Simulation summary

scandium zirconium gallium carbide (Sc₂ZrGaC) (space group No. 123) by DFT (r2SCAN) -> single-crystal elastic constant C11 262 GPa, single-crystal elastic constant C12 40.1 GPa, single-crystal elastic constant C13 42.9 GPa, single-crystal elastic constant C33 306 GPa, single-crystal elastic constant C44 84.1 GPa, single-crystal elastic constant C66 85.2 GPa
boron monoselenide (BSe) (space group No. 42) by r²SCAN+rVV10 (remark: elastically unstable) -> single-crystal elastic constant C44 -5.1 GPa, single-crystal elastic constant C55 112 GPa, single-crystal elastic constant C66 15.4 GPa
C₁₇H₁₉NO₂ (space group No. 4) by r²SCAN+rVV10 -> single-crystal elastic constant C46 0.9 GPa
Cu₂KH₃P₂O₈F₂ (space group No. 12) by DFT (r2SCAN) -> single-crystal elastic constant C11 127 GPa, single-crystal elastic constant C12 35.2 GPa, single-crystal elastic constant C13 28.7 GPa, single-crystal elastic constant C22 77.6 GPa, single-crystal elastic constant C23 29.3 GPa, single-crystal elastic constant C33 59.9 GPa
barium rhodium boride (BaRh₁₂B₆) (space group No. 166) by DFT (r2SCAN) -> single-crystal elastic constant C11 323 GPa, single-crystal elastic constant C12 170 GPa, single-crystal elastic constant C13 147 GPa, single-crystal elastic constant C33 361 GPa, single-crystal elastic constant C44 96.4 GPa, single-crystal elastic constant C14 -20.4 GPa
copper titanium oxide (Cu₃TiO₄) (space group No. 14) by r²SCAN+U -> single-crystal elastic constant C46 -1.1 GPa
intermetallic LaYPd₆ (space group No. 123) by DFT (r2SCAN) -> single-crystal elastic constant C11 186 GPa, single-crystal elastic constant C12 96.4 GPa, single-crystal elastic constant C13 98.2 GPa, single-crystal elastic constant C33 187 GPa, single-crystal elastic constant C44 58.6 GPa, single-crystal elastic constant C66 58.7 GPa
sodium lutetium molybdenum oxide (Na₅LuMo₄O₁₆) (space group No. 88) by DFT (r2SCAN) -> single-crystal elastic constant C11 97.1 GPa, single-crystal elastic constant C12 35.8 GPa, single-crystal elastic constant C13 42.0 GPa, single-crystal elastic constant C33 86.4 GPa, single-crystal elastic constant C44 24.7 GPa, single-crystal elastic constant C66 23.1 GPa
RhSbTe₄ (space group No. 10) by r²SCAN+rVV10 -> single-crystal elastic constant C11 47.9 GPa, single-crystal elastic constant C12 36.0 GPa, single-crystal elastic constant C13 47.7 GPa, single-crystal elastic constant C22 115 GPa, single-crystal elastic constant C23 35.8 GPa, single-crystal elastic constant C33 109 GPa
LaSeO₃F (space group No. 14) by DFT (r2SCAN) -> single-crystal elastic constant C11 94.8 GPa, single-crystal elastic constant C12 38.0 GPa, single-crystal elastic constant C13 46.5 GPa, single-crystal elastic constant C22 123 GPa, single-crystal elastic constant C23 40.7 GPa, single-crystal elastic constant C33 113 GPa
C₄H₁₄N₂O₇S₂Zn (space group No. 2) by r²SCAN+rVV10 -> single-crystal elastic constant C45 -0.9 GPa, single-crystal elastic constant C46 -0.5 GPa, single-crystal elastic constant C56 -0.7 GPa
RuPt4 (space group R-3m) by DFT (r2SCAN) -> single-crystal elastic constant C11 425 GPa, single-crystal elastic constant C12 233 GPa, single-crystal elastic constant C13 200 GPa, single-crystal elastic constant C33 428 GPa, single-crystal elastic constant C44 67.0 GPa, single-crystal elastic constant C14 -18.3 GPa
monocalcium arsenate (CaH₄As₂O₈) (space group No. 2) by DFT (r2SCAN) -> single-crystal elastic constant C44 28.0 GPa, single-crystal elastic constant C55 34.3 GPa, single-crystal elastic constant C66 26.9 GPa, single-crystal elastic constant C14 0.7 GPa, single-crystal elastic constant C15 -2.3 GPa, single-crystal elastic constant C16 3.8 GPa
cesium sodium iron iodide (CsNaFe₂I₈) (space group No. 147) by r²SCAN+U+rVV10 -> single-crystal elastic constant C11 21.6 GPa, single-crystal elastic constant C12 9.0 GPa, single-crystal elastic constant C13 7.2 GPa, single-crystal elastic constant C33 19.7 GPa, single-crystal elastic constant C44 5.9 GPa, single-crystal elastic constant C14 0.6 GPa
bismuth molybdenum oxide (Bi₁₀Mo₃O₂₄) (space group No. 5) by DFT (r2SCAN) -> single-crystal elastic constant C46 2.9 GPa
intermetallic La₂Cu₄Ga₃Al (space group No. 115) by DFT (r2SCAN) -> single-crystal elastic constant C11 166 GPa, single-crystal elastic constant C12 37.9 GPa, single-crystal elastic constant C13 75.3 GPa, single-crystal elastic constant C33 125 GPa, single-crystal elastic constant C44 44.7 GPa, single-crystal elastic constant C66 30.3 GPa
LaPd3Al2 (space group P6/mmm) by DFT (r2SCAN) -> single-crystal elastic constant C11 188 GPa, single-crystal elastic constant C12 76.0 GPa, single-crystal elastic constant C13 92.5 GPa, single-crystal elastic constant C33 221 GPa, single-crystal elastic constant C44 55.0 GPa
Cs2CoO3 (space group Cmce) by r²SCAN+U -> single-crystal elastic constant C44 7.4 GPa, single-crystal elastic constant C55 16.0 GPa, single-crystal elastic constant C66 13.1 GPa
intermetallic Fe₂RhIr₆ (space group No. 2) by DFT (r2SCAN) -> single-crystal elastic constant C45 -3.2 GPa, single-crystal elastic constant C46 -7.6 GPa, single-crystal elastic constant C56 1.3 GPa
B4TeO8 (space group C2/c) by DFT (r2SCAN) -> single-crystal elastic constant C46 7.3 GPa
Ga7Sn6 (space group R-3m) by DFT (r2SCAN) (remark: elastically unstable) -> single-crystal elastic constant C11 49.7 GPa, single-crystal elastic constant C12 54.0 GPa, single-crystal elastic constant C13 34.8 GPa, single-crystal elastic constant C33 54.6 GPa, single-crystal elastic constant C44 -6.2 GPa, single-crystal elastic constant C14 6.8 GPa
intermetallic Fe₅Ir₃ (space group No. 65) by DFT (r2SCAN) -> single-crystal elastic constant C11 350 GPa, single-crystal elastic constant C12 185 GPa, single-crystal elastic constant C13 180 GPa, single-crystal elastic constant C22 413 GPa, single-crystal elastic constant C23 116 GPa, single-crystal elastic constant C33 405 GPa
C16H10BrNO2 (space group P-1) by r²SCAN+rVV10 -> single-crystal elastic constant C24 0.4 GPa, single-crystal elastic constant C25 0.1 GPa, single-crystal elastic constant C26 1.2 GPa, single-crystal elastic constant C34 -0.2 GPa, single-crystal elastic constant C35 2.9 GPa, single-crystal elastic constant C36 -2.3 GPa
nickel aluminum arsenide (Ni₉Al₂As) (space group No. 123) by DFT (r2SCAN) -> single-crystal elastic constant C11 299 GPa, single-crystal elastic constant C12 155 GPa, single-crystal elastic constant C13 156 GPa, single-crystal elastic constant C33 300 GPa, single-crystal elastic constant C44 126 GPa, single-crystal elastic constant C66 133 GPa
La₃SbTe₂ (space group No. 164) by r²SCAN+rVV10 -> single-crystal elastic constant C11 99.1 GPa, single-crystal elastic constant C12 31.4 GPa, single-crystal elastic constant C13 48.7 GPa, single-crystal elastic constant C33 80.5 GPa, single-crystal elastic constant C44 51.0 GPa, single-crystal elastic constant C14 24.7 GPa
calcium scandium molybdenum oxide (Ca₂ScMoO₆) (space group No. 14) by r²SCAN+U -> single-crystal elastic constant C46 -0.3 GPa
barium vanadium oxide (Ba₃V₄O₁₃) (space group No. 15) by DFT (r2SCAN) -> single-crystal elastic constant C46 -3.0 GPa
C13H15O4P (space group P21) by r²SCAN+rVV10 -> single-crystal elastic constant C44 7.0 GPa, single-crystal elastic constant C55 8.5 GPa, single-crystal elastic constant C66 7.2 GPa, single-crystal elastic constant C15 3.0 GPa, single-crystal elastic constant C25 1.6 GPa, single-crystal elastic constant C35 7.6 GPa
Sc₆C₃S₂ (space group No. 12) by DFT (r2SCAN) -> single-crystal elastic constant C46 9.0 GPa
cesium trifluorostannate (CsSnF₃) (space group No. 62) by DFT (r2SCAN) -> single-crystal elastic constant C44 5.6 GPa, single-crystal elastic constant C55 5.5 GPa, single-crystal elastic constant C66 10.5 GPa
dysprosium platinum arsenide (DyPtAs) (space group No. 194) by DFT (r2SCAN) -> single-crystal elastic constant C11 235 GPa, single-crystal elastic constant C12 148 GPa, single-crystal elastic constant C13 68.2 GPa, single-crystal elastic constant C33 151 GPa, single-crystal elastic constant C44 50.0 GPa
Mn2RuGe (space group F-43m) by DFT (r2SCAN) (remark: elastically unstable) -> single-crystal elastic constant C11 138 GPa, single-crystal elastic constant C12 154 GPa, single-crystal elastic constant C44 114 GPa